| formula | symmetry | system | theory | remark | overall energy of reaction per atom etched [eV] |
|---|---|---|---|---|---|
| bulk CuCl | F-43m | etch reaction CuCl(s) + Hacnac(g) → Cu(acnac)(g) + HCl(g) (acnac = 4-iminopent-2-en-2-olate) | ωB97M-V//r2SCAN+rVV10 | only r2SCAN+rVV10 has a lab check's verdict | 2.54 |